DFT results

| formula | system | theory | remark | result |
|---|---|---|---|---|
| model SiOCH: methylated a-SiO$_{2}$, 2.8 Si-CH$_{3}$ nm⁻², 1.4 OH nm⁻² | benzenethiol adsorbed, 1.45 nm² cell | transition-state theory on r2SCAN+rVV10 | not checked against measurements; one patch of a glass that a learned potential made; the slab may have a lower form | Arrhenius E$_{a}$ for molecular desorption at 250 °C 0.69 eV; log10 of the pre-exponential for desorption of the adsorbed molecule without reaction, in s⁻¹, at 250 °C 17.0; base-10 logarithm of the rate constant for desorption of the intact molecule in s⁻¹ at 150 °C 8.8; base-10 logarithm of the rate constant for desorption of the intact molecule in s⁻¹ at 250 °C 10.4; base-10 logarithm of the rate constant for desorption of the intact molecule in s⁻¹ at 350 °C 11.4; base-10 logarithm of the rate constant for desorption of the intact molecule in s⁻¹ at 450 °C 12.1 |
| clean Cu(111) | dichlorobis(cyclopentadienyl)hafnium adsorbed on a full inhibitor layer of acetylacetone (enol) (bound by Hacac → C5H7O2* + ½ H2; 2.7 per nm²), less one molecule per cell,, 1.48 nm² cell | transition-state theory on optB88-vdW//r2SCAN+rVV10 | not checked against measurements; the inhibitors move aside, over an unknown barrier; with estimated vibrations | Arrhenius E$_{a}$ for molecular desorption at 250 °C 1.07 eV; base-10 logarithm of the rate constant for desorption of the intact molecule in s⁻¹ at 150 °C 4.9; base-10 logarithm of the rate constant for desorption of the intact molecule in s⁻¹ at 250 °C 7.4; base-10 logarithm of the rate constant for desorption of the intact molecule in s⁻¹ at 350 °C 9.0 |
| OH-terminated amorphous Al$_{2}$O$_{3}$ (7.2 OH nm⁻²) | MoO2Cl2 adsorbed on a full inhibitor layer of butylphosphonic acid (bound by BuPO3H2 + OH* → PC4H10O3* + H2O; 5.4 per nm²), less one molecule per cell,, 1.11 nm² cell | transition-state theory on rev-vdW-DF2//r2SCAN+rVV10 | not checked against measurements; one patch of a glass that a learned potential made; the reference layer relaxed to a lower form; the slab has a lower form; with estimated vibrations | Arrhenius E$_{a}$ for molecular desorption at 400 °C 0.81 eV; base-10 logarithm of the rate constant for desorption of the intact molecule in s⁻¹ at 250 °C 10.6; base-10 logarithm of the rate constant for desorption of the intact molecule in s⁻¹ at 400 °C 12.4 |
| clean Ru(0001) | tricarbonyl(trimethylenemethane)ruthenium adsorbed on a full inhibitor layer of pyridine (bound by pyridine → pyridine*; 2.5 per nm²), less one molecule per cell,, 1.57 nm² cell | transition-state theory on r2SCAN+rVV10 | not checked against measurements; with estimated vibrations | Arrhenius E$_{a}$ for molecular desorption at 250 °C 3.14 eV; log10 of the pre-exponential for desorption of the adsorbed molecule without reaction, in s⁻¹, at 250 °C 18.2; base-10 logarithm of the rate constant for desorption of the intact molecule in s⁻¹ at 150 °C -19.2; base-10 logarithm of the rate constant for desorption of the intact molecule in s⁻¹ at 250 °C -12.0; base-10 logarithm of the rate constant for desorption of the intact molecule in s⁻¹ at 350 °C -7.2 |
| amorphous Si3N4 with 4.3 NH2 and 4.3 NH per nm² | bis(ethylcyclopentadienyl)ruthenium adsorbed on a full inhibitor layer of acetic acid (bound by AcOH + NH2* → C2H3O2* + NH3; 4.3 per nm²), 1.16 nm² cell | transition-state theory on r2SCAN+rVV10 | not checked against measurements; one patch of a glass that a learned potential made; the slab has a lower form; with estimated vibrations | Arrhenius E$_{a}$ for molecular desorption at 250 °C 0.74 eV; log10 of the pre-exponential for desorption of the adsorbed molecule without reaction, in s⁻¹, at 250 °C 18.2; base-10 logarithm of the rate constant for desorption of the intact molecule in s⁻¹ at 150 °C 9.4; base-10 logarithm of the rate constant for desorption of the intact molecule in s⁻¹ at 250 °C 11.1; base-10 logarithm of the rate constant for desorption of the intact molecule in s⁻¹ at 350 °C 12.2 |
| amorphous MoO3 with 4.1 OH per nm² (a model of molybdenum's native oxide) | Hf(NO3)4 adsorbed, 1.46 nm² cell | transition-state theory on HSE06-D3(BJ)//r2SCAN+rVV10 | not checked against measurements; one patch of a glass that a learned potential made | Arrhenius E$_{a}$ for molecular desorption at 250 °C 0.77 eV; base-10 logarithm of the rate constant for desorption of the intact molecule in s⁻¹ at 150 °C 10.5; base-10 logarithm of the rate constant for desorption of the intact molecule in s⁻¹ at 250 °C 12.3 |
| bare Co(0001) | bis(cyclopentadienyl)cobalt adsorbed on a full inhibitor layer of bis(dimethylamino)dimethylsilane (bound by SiMe2(NMe2)2 → SiC6H17N2* + ½ H2; 0.7 per nm²), 1.47 nm² cell | transition-state theory on r2SCAN+rVV10 | not checked against measurements; with estimated vibrations | Arrhenius E$_{a}$ for molecular desorption at 250 °C 0.90 eV; log10 of the pre-exponential for desorption of the adsorbed molecule without reaction, in s⁻¹, at 250 °C 16.5; base-10 logarithm of the rate constant for desorption of the intact molecule in s⁻¹ at 150 °C 5.7; base-10 logarithm of the rate constant for desorption of the intact molecule in s⁻¹ at 250 °C 7.8; base-10 logarithm of the rate constant for desorption of the intact molecule in s⁻¹ at 350 °C 9.1 |
| clean W(110) | ZrCl4 adsorbed on a full inhibitor layer of (dimethylamino)trimethylsilane (bound by SiMe3(NMe2) → SiC5H14N* + ½ H2; 2.0 per nm²), less one molecule per cell,, 1.48 nm² cell | transition-state theory on optB88-vdW//r2SCAN+rVV10 | not checked against measurements; with estimated vibrations | Arrhenius E$_{a}$ for molecular desorption at 250 °C 3.51 eV; base-10 logarithm of the rate constant for desorption of the intact molecule in s⁻¹ at 150 °C -24.2; base-10 logarithm of the rate constant for desorption of the intact molecule in s⁻¹ at 250 °C -16.2; base-10 logarithm of the rate constant for desorption of the intact molecule in s⁻¹ at 350 °C -10.8 |
| OH-terminated amorphous HfO$_{2}$ (6.7 OH nm⁻²) | bis(cyclopentadienyl)dimethylhafnium adsorbed on a full inhibitor layer of bis(dimethylamino)dimethylsilane (bound by SiMe2(NMe2)2 + H* → SiC4H12N* + C2H7N; 1.7 per nm²), less one molecule per cell,, 1.19 nm² cell | transition-state theory on ωB97M-V//r2SCAN+rVV10 | not checked against measurements; one patch of a glass that a learned potential made; with estimated vibrations | Arrhenius E$_{a}$ for molecular desorption at 250 °C 1.19 eV; base-10 logarithm of the rate constant for desorption of the intact molecule in s⁻¹ at 150 °C 3.6; base-10 logarithm of the rate constant for desorption of the intact molecule in s⁻¹ at 250 °C 6.3; base-10 logarithm of the rate constant for desorption of the intact molecule in s⁻¹ at 350 °C 8.2 |
| pristine (100) surface of TiN | 1-hexene adsorbed, 1.16 nm² cell | transition-state theory on r2SCAN+rVV10 | not checked against measurements; crowded by its periodic images | Arrhenius E$_{a}$ for molecular desorption at 250 °C 0.79 eV; log10 of the pre-exponential for desorption of the adsorbed molecule without reaction, in s⁻¹, at 250 °C 17.6; base-10 logarithm of the rate constant for desorption of the intact molecule in s⁻¹ at 150 °C 8.2; base-10 logarithm of the rate constant for desorption of the intact molecule in s⁻¹ at 250 °C 10.0; base-10 logarithm of the rate constant for desorption of the intact molecule in s⁻¹ at 350 °C 11.2; base-10 logarithm of the rate constant for desorption of the intact molecule in s⁻¹ at 450 °C 12.1 |